Computed values

- β-MnO2 (P42/mnm), (001) surface, 7.2 Å film: PBE (remark: not the ground state) mean distance to the nearest neighbour 1.836 Å, distance between the film's outermost nuclei 5.835 Å, shortest distance between two atoms 1.797 Å
- rhombohedral ordered In0.5Ga0.5S0.5Se0.5 (R3m, rhombohedral), 2D sheet, layer count 2: r²SCAN+D3(BJ) mean distance to the nearest neighbour 2.493 Å, height between the outermost atoms 13.20 Å, mean spacing of the layers 8.306 Å
- AlCl3 (C2/m), sheet, 2 layers: PBE+D3(BJ) mean distance to the nearest neighbour 2.332 Å, height between the outermost atoms 8.584 Å, mean spacing of the layers 5.906 Å
- h-ZrRuP (P-62m, hexagonal), (10-10) slab, film 22.2 angstroms in thickness: PBEsol mean distance to the nearest neighbour 2.514 Å, distance between the film's outermost nuclei 20.95 Å, shortest distance between two atoms 2.413 Å